tetragonal Al2CuNi (110) (space group P4/mmm), 8.2 Å thick film by DFT (PBE) (remark: doubtful: it includes the strain energy of another functional's geometry) => E_surf 1.2 J/m2
trigonal Sn3CuAu2 (10-10) (space group P-3m1), 11.1 Å thick film by PET-OMAD-S (machine-learned potential) => E_surf 0.7 J/m2
wolframite-type ScTaO4 (space group P2/c), (001) surface, 5.1 Å film by RPBE (remark: doubtful: it includes the strain energy of another functional's geometry) => E_surf 1.0 J/m2
trigonal Hg3S2Te (11-20) (space group P3m1), 8.5 Å thick film by PET-OMAD-S+D3(BJ) (machine-learned potential) => E_surf 0.3 J/m2
TiNiSi2 (space group Pmn21), (100) surface, 3.8 Å film by PET-OMat-S (machine-learned potential) => E_surf 1.4 J/m2
ScCoTe (space group F-43m), (110) surface, 8.6 Å film by DFT (PBE) => E_surf 1.1 J/m2
cubic Cu2Co (111) (space group Fm-3m), 9.6 Å thick film by MACE-MPA-0 (machine-learned potential) (remark: doubtful: the cells may differ in a second way, such as a distortion that only some of them made, so their differences needn't come from the stated change) => E_surf 0.1 J/m2
hexagonal BeNaAs (11-20) (space group P63/mmc), 5.7 Å thick film by DFT (r2SCAN) => E_surf 0.9 J/m2
tetragonal Al2NiCo (110) (space group P4/mmm), 4.1 Å thick film by SevenNet-0 (machine-learned potential) => E_surf 1.8 J/m2
rhombohedral aluminum oxide (11-20) (space group R-3), 4.8 Å thick film by SevenNet-l3i5 (machine-learned potential) => E_surf 1.3 J/m2; vs lab value: Al2O3 (phase not stated): mean surface energy 0.9 J/m²
trigonal In3NAsSb (11-20) (space group P3m1), 4.2 Å thick film by DFT (PBEsol) (remark: doubtful: it includes the strain energy of another functional's geometry) => E_surf 0.2 J/m2
tetragonal Ni2RuSi6 (100) (space group I4/mmm), 3.9 Å thick film by DFT (PBE) => E_surf 1.3 J/m2
NbV2Si6 (space group C222), (001) surface, 19.4 Å film by PET-OMAD-S (machine-learned potential) => E_surf 2.2 J/m2
rhombohedral KO3Br (11-20) (space group R3m), 15.1 Å thick film by DFT (PBE) => E_surf 0.1 J/m2
cubic CoMn (110) (space group Pm-3m), 9.9 Å thick film by DFT (PBEsol) => E_surf 2.8 J/m2
rhombohedral AlGaO3 (0001) (space group R-3), 17.9 Å thick film by PBE+D4 (remark: doubtful: it includes the strain energy of another functional's geometry) => E_surf 1.4 J/m2
rhombohedral YSc2 (11-20) (space group R-3m), 6.7 Å thick film by PET-OMAD-S (machine-learned potential) => E_surf 1.1 J/m2
Hf2PtNiSn2 (space group R3m), (11-20) surface, 6.6 Å film by PET-OMat-S (machine-learned potential) => E_surf 1.7 J/m2
gamma-tellurium dioxide (001), 13.2 Å thick film by PET-OMat-S (machine-learned potential) => E_surf 0.4 J/m2
WN (space group P63mc), (10-10) surface, 5.0 Å film by SevenNet-0 (machine-learned potential) => E_surf 1.3 J/m2
Ir4Cd (space group R-3m), (10-11) surface, 9.5 Å film by DFT (LDA) (remark: doubtful: it includes the strain energy of another functional's geometry) => E_surf 3.1 J/m2
tetragonal Si3C2Ge (100) (space group I-4m2), 9.7 Å thick film by DFT (r2SCAN) => E_surf 1.2 J/m2
tetragonal TaSiAs (100) (space group P4/nmm), 10.4 Å thick film by DFT (LDA) (remark: doubtful: it includes the strain energy of another functional's geometry) => E_surf 2.2 J/m2
tetragonal Ga2NbSc (110) (space group P4/mmm), 8.2 Å thick film by DFT (PBEsol) => E_surf 1.4 J/m2